r2SCAN+rVV10 predicts that the reaction Ge-S + H2O → Ge-OH + H-S of one molecule with one Ge-S bond in GeS2 in the amorphous state (at one 2.22 Å bond picked as typical, with the attacked Ge bonded to 4 S, and the leaving S to 2 Ge at an angle of 100° to the bond, at the transition state) (remark: a learned potential made the glass; a higher saddle may lie on the way) has a distance from the attacked Ge to the leaving S of 2.92 Å, a distance from the attacked Ge to the molecule's O of 1.91 Å, a distance from the molecule's O to the transferred H of 1.02 Å and a distance from the leaving S to the transferred H of 1.96 Å.